H_i point defect near the interface of a-HfO2 on a-In2O3, 2.1 Å from interface 1 in a-HfO2, bonded to 1 O for q = +1 and to 2 Hf + 1 In for q = -1 by HSE (remark: one site in one model; one charge is only metastable; not converged with the cell's size; its depth differs with its charge; this method missed its lab check) → thermodynamic transition level ε(+1/-1) relative to the valence band maximum of amorphous In2O3 3.67 eV, E_CBM(a-In2O3) − ε(+1/-1) -1.63 eV, thermodynamic transition level ε(+1/-1) relative to the valence band maximum of amorphous HfO2 3.95 eV, E_CBM(a-HfO2) − ε(+1/-1) 1.60 eV
orthorhombic nickel monosilicide (NiSi) (Pnma), MnP structure with b < a < c, strained uniaxially along the (010) normal, no lateral cell relaxation by GGA-PBEsol (remark: not checked against measurements; not well converged with the k-mesh, so an early peak may not be real; in r2SCAN an instability sets in before the peak) → uniaxial-strain ideal strength σ_ideal at the first Cauchy stress maximum 36.6 GPa, engineering tensile strain at peak stress 31.5 %
2-atom tin cluster adsorbed on θ-TaN(0001) whose next N sites are all filled by NH, energetically best mounded or standing shape by GGA-PBEsol (remark: an idealized termination) → shortest intracluster Sn–Sn distance 2.81 Å, closest contact with a surface N atom 2.15 Å, Bader net charge on the supported cluster (positive = electron-deficient) 0.98 e, net spin magnetization of the cluster by Hirshfeld partitioning 1.9 μ_B, E_adh (vs. isolated cluster at its as-adsorbed geometry, positive if bound) 1.28 eV
Zr(N(CH3)2)2Cp adsorbed on Al-terminated D023-ZrAl3(110) by rev-vdW-DF2 → net Bader charge of the adsorbate -0.48 e, adsorption-induced work function shift Δφ for a surface area of 2.45 nm² per adsorbate -0.56 eV, harmonic ν_max of the adsorbate 3154 cm-1
α-cristobalite SiO2(101) with a single-silanol density of 4.9 nm⁻², reaction O-H* + B(NMe2)3 → O-B(NMe2)2* + HNMe2 (first ligand exchange), periodic cell with a 1.63 nm² cross section by HSE06-D3(BJ)//r2SCAN+rVV10 with a ωB97M-V cluster correction (remark: r2SCAN+rVV10 missed its lab check on barriers; a lower path may exist) → energy barrier relative to the adsorbed reactants 0.50 eV, relative energy of the TS (separated reactants = 0) -0.30 eV, reverse barrier height measured from the adsorbed product state 0.47 eV, overall ΔE‡ including the desorption step (greatest rise from any state to any that follows it) 0.50 eV
clean (101) face of TiO2 in the anatase structure, F atom (bonded to Cl) of intact adsorbed ClF3, at a coverage of 0.86/nm² by HSE06 ΔSCF on r2SCAN+rVV10 geometries (remark: its lab check passed, but had no case like this; at best metastable, as a reacted form is lower; less sure, as electrons probably drifted into a level that the hole pulls down) → F 1s binding energy (referenced to the vacuum level of the adsorbate-free surface, calibrated to one measured line) 690.83 eV
wurtzite BeO (P63mc), vacancy of O next to interstitial H, charge +1, C3v symmetry, atom: the defect's H, with 4 Be as neighbours by r²SCAN (remark: the H fills the vacancy) → maximum eigenvalue of the atom's 3×3 on-site Hessian block (all other atoms frozen) 4.38 eV/Å², self-force constant along the middle principal axis with the rest of the lattice frozen 4.37 eV/Å², self-force constant along the softest principal axis with the rest of the lattice frozen 4.03 eV/Å², H − D isotopic difference in harmonic zero-point vibrational energy (ZPVE) 57 meV
zinc blende GaN with Sr on 25% of the cation sites and Ge on 25% of the cation sites, stress-free, one quasi-random Ga24Sr12Ge12N48 cell by HSE06 on r2SCAN+rVV10 geometries (remark: not checked against measurements) → total energy difference with respect to the wurtzite phase 97.6 meV per formula unit
NiCl2 adsorbed on Ni-terminated δ-Ni2Si(100) (axes b < a < c) precovered with 7.6 CH3 per nm², 1.05 nm² cell by rev-vdW-DF2 (remark: the search may have missed a lower arrangement of the layer) → d(Ni_ads–Si_surf), shortest 2.20 Å, shortest adsorbate-surface Ni-Ni bond length 2.43 Å, d(Cl_ads–Ni_surf), shortest 2.23 Å, maximum Ni-Cl bond length within the adsorbate 2.25 Å
a free-standing (001) film of 2 cation layers cut from monoclinic (P21/c) Hf0.5Zr0.5O2, Hf and Zr in alternate planes, with 2 H2O taken up on each face per 27 Å² cell by LDA on r2SCAN+rVV10 geometries (remark: the same calculation in r2SCAN+rVV10 missed its lab check; the bare film is only metastable) → E_ads per H2O on the clean slab (negative if exothermic) -2.050 eV
oxidation of the Si-Si bond in the silicon cluster model SiHF2-SiH3 by aqueous H2O2/HCl, 3 additional explicit water molecules, 1 M preassociated etchant, stepwise oxidation by PBE0-D3(BJ)/SMD//B3LYP-D4 (remark: this method missed its lab check; the change with temperature is unreliable) → per-bond log10 TST rate (rate in s⁻¹) for 1 M preassociated etchant at T = 80 °C 1.3
h-boron nitride (P6_3/mmc), B–Be defect pair (BN–BeB), at the measured lattice, charge 0, spin 1/2, about Cs symmetry, nucleus: N with 3 B at 1.49 Å and 1 Be at 1.92 Å, 3.6 Å from the atom with the most spin by HSE → p-projected spin magnetization within the atom's PAW sphere 0.005 electrons
amorphous indium gallium zinc oxide with an atomic ratio of In:Ga:Zn = 2:3:1, Ga atom (bonded to 4 O; to 5 O without the defect; 3.83 Å from the defect) at an O vacancy (charge +2; the missing O was bonded to 1 In, 1 Ga and 1 Zn; nearest metals Zn at 1.7 Å, Ga at 1.9 Å, In at 2.3 Å, Ga at 3.5 Å and Ga at 3.8 Å) by LAK on r2SCAN geometries (remark: such values missed their lab check; a learned potential made the glass) → ⁷¹Ga quadrupole coupling C_Q (eQV_zz/h) 22.6 MHz
reaction Ti(CH3CH(CH3)O)4* → Ti(CH3CH(CH3)O)3(CH3C(CH3)O)* + H* on Si-terminated C54-TiSi2(111) precovered with 7.7 Cl per nm², simulation cell of 1.82 nm² in the surface plane by harmonic transition-state theory on rev-vdW-DF2 (remark: this method missed its lab check on clean surfaces' barriers; the surface itself rearranges; an adsorbed state may be short-lived; the layer rearranges into a higher form than its reference, and a lower one may exist; may include a further rebuilding of the surface; may be too fast, as any rise to the separated fragments isn't counted) → log10 k_fwd (s⁻¹) at 200 °C -3.3, log10 k_fwd (s⁻¹) at 300 °C -1.0, log10 k_fwd (s⁻¹) at 400 °C 0.7
(10-14)-oriented CoCl2 surface, reaction Co* + 2 Cl* + 2 HNMe2(g) → Co vacancy + Co(NMe2)2(g) + 2 HCl(g) at a top Co atom (originally bonded to 5 Cl), lateral cell area of 1.49 nm² by RPBE//r2SCAN+rVV10 (remark: r2SCAN+rVV10 missed its lab check on which materials etch; its electronic state is in doubt) → overall ΔE per removed atom 2.80 eV
m-zirconia, Zr-site Ir (IrZr), charge -2, spin 1/2, about C1 symmetry, nucleus: Zr with 7 O at 2.05 to 2.22 Å, 3.58 Å from the atom with the most spin by r2SCAN on HSE06 geometries (remark: hardly checked against measurements for such a metal; this charge is never the stable one; the isotropic part is numerically unsure by about 3 MHz; the isotropic part lacks core polarization; in a test radical the isotropic part was over 25% off the all-electron value) → ⁹¹Zr isotropic hyperfine coupling constant -5.31 MHz
uncovered (110) face of tungsten, surface W atom (bonded to 10 W, and to Al of the adsorbate; level with the adsorbate-free surface's top heavy atom; W-W 2.69 to 3.17 Å, W-adsorbate Al 3.14 Å) beside the adsorbed product of the step AlCl3 → AlCl2* + Cl*, at a coverage of 0.88/nm² by r2SCAN ΔSCF on r2SCAN+rVV10 geometries (remark: its lab check passed, but had no case like this; the product may have lower forms) → E_B(W 4f7/2) (E_F = 0, calibrated to one experimental line) 31.22 eV, binding energy offset of the tungsten 4f7/2 photoemission peak from the substrate's own peak -0.17 eV, W 4f7/2 CLS in the initial-state approximation, relative to the substrate peak -0.02 eV, final-state component of the W 4f7/2 CLS (referenced to the substrate line) -0.15 eV
a single Cr adatom on Rh(110) by transition-state theory on RPBE with PBEsol's prefactor (remark: the same calculation in r2SCAN+rVV10 missed its lab check on barriers) → rate constant k_hop(25 °C) per path, easiest direction 3.2e+08 s⁻¹, rate constant k_hop(100 °C) per path, easiest direction 1.7e+09 s⁻¹, rate constant k_hop(250 °C) per path, easiest direction 1.1e+10 s⁻¹, rate constant k_hop(400 °C) per path, easiest direction 3.2e+10 s⁻¹
C40 VSi2(0001)–TaN(111)–C40 VSi2(0001) junction with the rock-salt TaN layer 7 atomic planes thick and terminated by Ta, stack listed bottom to top, 3:7:3 surface unit cells, maximum strain 3.1%, twist between close-packed rows of successive crystals 18° then 18° by r²SCAN (remark: this method missed its lab check; an idealized interface) → work of adhesion between the lower VSi2 and the TaN 4.68 J m-2
HNMe2 adsorbed on 4H-SiC(000-1), with one H on each top C atom, coverage 1.02 per nm², intact by r2SCAN+rVV10 (remark: not checked against measurements) → adsorption energy (negative if bound) -0.31 eV
amorphous gallium zinc oxide with an atomic Ga:Zn ratio of 2:1, O atom (bonded to 2 Ga; 2.21 Å from the defect) at an O vacancy (charge +2; the missing O was bonded to 2 Ga and 1 Zn; nearest metals Zn at 2.2 Å, Ga at 2.7 Å, Ga at 3.3 Å, Ga at 3.5 Å and Zn at 3.5 Å) by r²SCAN (remark: such values missed their lab check; a learned potential made the glass) → ¹⁷O C_Q 4.75 MHz, η_Q 0.52
BiSbTe3 (P2/m), O on Te's site, an ordered alloy, on the 2n site with 1 Sb + 2 Bi neighbours at a mean 3.04 Å, with the pure elements as reservoirs by rev-vdW-DF2 with HSE06 band edges (remark: an unsure finite-size correction; a lower state may be missing; not checked against measurements) → E_form (E_F at midgap) -0.84 eV, preferred defect charge q with the electron chemical potential at mid-gap 0.00 e
monoclinic gallium oxide, Ga-site vanadium, Ga site type: 6 × O at mean 2.00 Å, spin polarization 0 μB at q = +2 and 1 μB at q = +1, metastable minimum used for q = +2 by HISS (remark: such values missed their lab check) → Franck–Condon shift d_FC in charge state +2, from the geometry of charge state +1 1.25 eV, Huang–Rhys factor for lattice relaxation after the charge-state change +1 → +2, evaluated in charge state +2 34, effective mode energy in charge state +2, one-dimensional +2/+1 configuration coordinate 32 meV, Franck–Condon shift d_FC in charge state +1, from the geometry of charge state +2 1.45 eV, Huang–Rhys factor for lattice relaxation after the charge-state change +2 → +1, evaluated in charge state +1 41, effective mode energy in charge state +1, one-dimensional +2/+1 configuration coordinate 31 meV
NH2 adsorbed on a bare NiO(100) slab, intact molecule, surface coverage 0.73 nm^-2 by RPBE-D3//r2SCAN+rVV10 (remark: not checked against measurements; no Hubbard U) → adsorption energy (negative if bound) -1.63 eV
SiO2/4H-SiC(11-20) stack, Si atom (bonded to 1 O at 1.82 Å and 3 C at 1.85 to 1.86 Å; 1.9 Å from the defect's centre; 2.3 Å into the 4H-SiC from the interface) at a C vacancy (charge 0; 2.2 Å into the 4H-SiC from the interface) in a stack by PBEsol ΔSCF on HSE06 geometries (remark: atoms' shifts narrowly missed their lab check; one small model of the interface; atoms move off their sites; the frozen core made Si's shifts 12% too large in test molecules) → Si 2p core-level shift (CLS) referenced to the average binding energy inside the 4H-SiC with the defect absent 0.98 eV, Si 2p initial-state shift with respect to the average binding energy in the interior of the 4H-SiC without the defect 0.85 eV, screening contribution to the Si 2p binding-energy shift, referenced to the average peak position inside the 4H-SiC without the defect 0.13 eV
glassy Hf2Si2O5N2, reaction Si-O + NH3 → Si-NH2 + H-O of one molecule with one Si-O bond, at one 1.6 Å bond picked as typical, with the attacked Si bonded to 2 O and 2 N, and the leaving O to 1 Si and 2 Hf at angles of 94° and 154° to the bond, with the molecule beside it, before it reacts by r2SCAN+rVV10 (remark: a learned potential made the glass; other bonds change too) → interatomic distance from the attacked Si center to the leaving-group O 1.60 Å, internuclear distance r between the attacked silicon and the nitrogen of the attacking molecule 5.59 Å, distance between the N of the molecule and the transferred H 1.02 Å, d(O_leaving–H_transferred) 5.98 Å
near-interface V_As plus H for Al2O3 on As-terminated In0.5Ga0.5As(001), 1.1 Å inside the In0.5Ga0.5As from interface 1, where its top As-terminated (001) surface meets Al2O3 by HSE (remark: one site in one model; not checked against measurements) → binding energy with respect to atomic H (positive = exothermic binding), q = +2 → +2 3.31 eV, binding energy with respect to atomic H (positive = exothermic binding), q = +1 → +1 2.32 eV, binding energy with respect to free atomic hydrogen (positive if favorable) for a Fermi level at the In0.5Ga0.5As valence band edge 2.77 eV, energy cost of removing the bound H as a free atom with E_F at mid-gap of In0.5Ga0.5As 2.84 eV, energy gain on capture of a neutral H atom from vacuum (Fermi level at the In0.5Ga0.5As conduction-band minimum, positive if exothermic) 2.58 eV
2H-MoTe2 (P63/mmc) with As on 6.25% of the Te sites (1.6×10²¹ cm⁻³), bulk layered crystal, periodic array of neutral dopants, at the undoped r2SCAN+rVV10 lattice, no spin-orbit coupling by r2SCAN on r2SCAN+rVV10 geometries (remark: not checked against measurements; its carriers are neither clearly free nor bound) → undoped-host energy of the K conduction-band valley measured from the conduction band minimum 0.139 eV, change upon doping in the energy offset of the K conduction valley from the CBM -0.066 eV, valence-band maximum minus the K valence-valley energy, undoped host 0.071 eV
short-circuited TiN(111)/Al0.67Sc0.33N(0001)/TiN(111) capacitor with a wurtzite film and Ti-terminated electrodes, 8 cation planes thick, ordered alloy with zigzag chains of the rarer cation, rock-salt TiN strained to fit the film, single domain, with 1/3 O added for each outermost cation at its top interface, polarized away from the top interface, planes counted from the interface that the polarization points away from by r2SCAN+rVV10 (remark: not checked against measurements; the electrode is strained by up to 5.6%; an interface reacted) → out-of-plane polar offset Δz(cation–anion) at cation plane 7 0.55 Å, out-of-plane polar offset Δz(cation–anion) at cation plane 8 0.59 Å
w-aluminum nitride, Zr–vacancy defect pair (ZrAl–VN), charge -1, spin 1/2, about Cs symmetry, nucleus: Zr with 4 N at 2.12 to 2.86 Å, part of the defect and with the most spin by PBEsol on HSE06 geometries (remark: hardly checked against measurements for such a metal; the orbital term is left out, and may be large; the isotropic part lacks core polarization) → ⁹¹Zr anisotropic hyperfine coupling constant b (A∥ = a + 2b) -29.5 MHz
trigonal Ni2Al3 (P-3m1), Ni-site Li (LiNi) by RPBE on r2SCAN geometries (remark: not checked against measurements) → solution energy of Li relative to bulk Li and bulk Ni 1.53 eV
tetragonal Ti2CN (I4_1/amd), Ti-site Re (ReTi), atomically ordered alloy by r²SCAN (remark: not checked against measurements) → solution energy of Re relative to bulk Re and bulk Ti 3.62 eV